DFT results

Compound & Symmetry & Method & Computed least direct gap [eV] \\
\hline
KBaRuO4 & Cmcm, no. 63 & DFT (r2SCAN) & 0.34 \\